Calculated properties

Within HSE06-D3(BJ)//r2SCAN+rVV10, the etch step *Al + *NH + HCl(g) + H2O(g) → *Al-Cl + *NH-H + H2O(g) (HCl splitting its H-Cl bond over Al and NH, with H2O as the proton's relay) on (10$\bar{1}$0) surface of AlN with one OH bonded to each outermost aluminum atom and one H to each outermost nitrogen atom (0.93 nm² surface cell) (remark: not checked against measurements; a better way to the gas may need less; the surface is metastable, as it has a lower form) is found to have a desorption energy of the gaseous product of 0.46 eV. Within RPBE//r2SCAN+rVV10, the ligand transfer Cl* + H(Me2amd) → Me2amd* + HCl (Me2amd = N,N'-dimethylacetamidinate), which hands Me2amd to a top Hf atom (originally bonded to 4 O and 3 Cl) on chlorinated m-HfO$_{2}$($\bar{1}$11) with 9.2 Cl/nm² (1.31 nm² surface cell) (remark: not checked against measurements; a far lower form of the product probably exists; a surface atom is also pulled from its site; includes a rearrangement after desorption; includes the strain of a crowded layer; the product has a lower form) is found to have a desorption energy of the gaseous product of -0.49 eV. The etch step (*N)SiF3 + HCl(g) → *NH + SiClF3(g) (HCl breaking the last Si-N back bond; once the site has reacted with 2 HF) on NH$_{2}$/NH-terminated a-Si$_{3}$N$_{4}$ (4.3 NH$_{2}$ nm⁻², 4.3 NH nm⁻²) (at the Si atom initially coordinated to three F at 1.57, 1.58 and 1.59 Å and one N at 1.68 Å, breaking the 1.68 Å bond, 1.16 nm² supercell) was studied in r2SCAN+rVV10 (remark: not checked against measurements; a better way to the gas may need less; its edge-sharing tetrahedra may be unusually reactive; one patch of a glass that a learned potential made; one site of one small amorphous model; the reference surface relaxed to a lower form; the surface is metastable, as it has a lower form), where its desorption energy of the gaseous product equals 0.23 eV. Within RPBE//r2SCAN+rVV10, the reaction O-SiH(NMe2)2* + H2O → O-Si(NMe2)2(OH)* + H2 (co-reactant's ligand exchange; following O-H* + SiH(NMe2)3 → O-SiH(NMe2)2* + HNMe2; the grafted Si is bonded to one O of the surface) on α-cristobalite SiO$_{2}$(101) at a hydroxyl coverage of 4.9 nm⁻² (one OH per silanol Si) (1.63 nm² supercell) (remark: not checked against measurements; includes a rearrangement after desorption) is found to have a desorption energy of the gaseous product of -0.81 eV.